First-principles data

Task: estimate the r2SCAN+rVV10 result for the reaction OH* + EtSH → SEt* + H2O (surface group's replacement) on amorphous SiO2 with 4.1 OH per nm² (1.45 nm² cell) (remark: not checked against measurements; one patch of a glass that a learned potential made).
Answer: activation energy from the adsorbed state 1.83 eV, ETS relative to separated reactants 1.07 eV and Ea,rev (from adsorbed products) 0.82 eV

Task: estimate the ωB97M-V//r2SCAN+rVV10 with a CCSD(T) cluster correction result for the reaction Si-H* + SiMe3(NEt2) → Si-SiMe3* + HNEt2 (ligand exchange on a hydrogen-ended surface) on Si(100)-(2×1), with one H on each dimer atom (1.18 nm² cell) (remark: not checked against measurements).
Answer: activation energy from the adsorbed state 1.33 eV, ETS relative to separated reactants 0.66 eV, Ea,rev (from adsorbed products) 1.02 eV and overall energy barrier including desorption (largest rise from any state to a later one) 1.33 eV